Task: estimate the HSE06 result for Ag substituting for Au in Ca4AuBi3 (P4/mmm) (1 in 4).
Answer: substitution energy E_sub 0.84 eV

Task: estimate the PBEsol result for Hg substituting for Zn in Ag2ZnI4 (Pmn21) (1 in 4).
Answer: substitution energy E_sub 0.80 eV